Calculated properties

According to r2SCAN+rVV10, BaSrRhAs in Amm2 has a minimum Rh–As interatomic distance of 2.53 angstrom, a minimum Ba–Rh interatomic distance of 2.94 angstrom and a minimum Sr–As interatomic distance of 3.02 angstrom.
At the r2SCAN level, SrHgF4 in P4/mmm shows an ab-plane effective electron mass of 0.51 mₑ and a m_e*[001] of 0.61 mₑ.
According to r2SCAN, Nb2Fe3Si in P63/mmc has an occupation n_4d per Nb atom of 4.4, a barycentre of the filled part of the Nb 4d band referenced to the Fermi energy of -2.40 eV, an occupation n_3d per Fe atom of 6.7, a barycentre of the filled part of the Fe 3d band referenced to the Fermi energy of -2.72 eV, an occupation n_3p per Si atom of 3.1 and a barycentre of the filled part of the Si 3p band referenced to the Fermi energy of -4.11 eV.
According to r2SCAN, LiAlGe in F-43m has a mean atoms-in-molecules (AIM) charge on Li of 0.86 e, a mean atoms-in-molecules (AIM) charge on Al of 1.69 e and a mean atoms-in-molecules (AIM) charge on Ge of -2.55 e.
According to r2SCAN shifted to the HSE06 gap, Nd3RuO7 in Amm2 (remark: 4f levels left out) has a calculated absorption edge offset above E_g of 0.16 eV, an energy at which direct absorption first reaches 10 per micrometre of 3.07 eV, a direct absorption coefficient at 589 nm of 0.00 per μm and a maximum theoretical PV efficiency for a 0.5-micrometer-thick absorber (direct absorption only) of 8.7 %.
At the r2SCAN level, SrY3Ru in P6_3/mmc shows a bulk modulus of 32 GPa.
According to r2SCAN+rVV10, FrVTe2 in C2/c has an occupation n_3d per V atom of 3.8, a centroid of the occupied V 3d PDOS (E_VBM = 0) of -2.02 eV, an occupation n_5s per Te atom of 1.8, a centroid of the occupied Te 5s PDOS (E_VBM = 0) of -11.21 eV, an occupation n_5p per Te atom of 4.7 and a centroid of the occupied Te 5p PDOS (E_VBM = 0) of -2.67 eV.
At the r2SCAN level, CaAgZnAl in F-43m shows a real part of the relative permittivity at 633 nm of -25 and an absorptive part ε_2 of the complex permittivity for 633 nm light of 19.
According to r2SCAN, CaCoRuC2 in I-4m2 has a bulk resistivity times mean free path along the axis where the product is largest of 22.4 ×10⁻¹⁶ Ω m².
According to r2SCAN+rVV10, CsAgPS3 in C2/m has a mean Cs Bader volume of 35.7 Å³, a mean Ag Bader volume of 27.1 Å³, a mean P Bader volume of 10.9 Å³ and a mean S Bader volume of 30.1 Å³.
At the r2SCAN level, Cs3NaOs2O9 in P6_3/mmc shows a VB1–VB2 splitting in the spin channel of the VBM of 0.00 eV.
According to r2SCAN, Sr2Ir2In3 in C2/m has a shear modulus G of 33.3 GPa, an E-modulus of 86.4 GPa, a Poisson's ratio σ of 0.30, a calculated density of 8.84 g/cm^3, an inverse volume compressibility of 66.9 GPa and a universal elastic anisotropy index of 1.3.
At the r2SCAN level, Mg6RhGa12 in R-3 shows a CIE 1976 lightness of 90, a colour parameter a* of 0.00, a b* value of 1 and a C*_ab of 1.
At the r2SCAN level, SrAg(SO4)2 in P-1 shows a net magnetization of 0.0 μB per atom.
At the r2SCAN level, La5NiGe2 in Pbam shows a 400–700 nm absorption cross section per volume of a sphere in water in the small-particle limit of 16 μm²/μm³ and a 700–1350 nm absorption cross section per volume of a sphere in water in the small-particle limit of 5.1 μm²/μm³.
According to r2SCAN, EuRuOsP2 in I-4m2 has an imaginary part of the dielectric constant due to interband transitions at 3 eV of 14 and an imaginary part of the dielectric constant due to interband transitions at 5 eV of 8.0.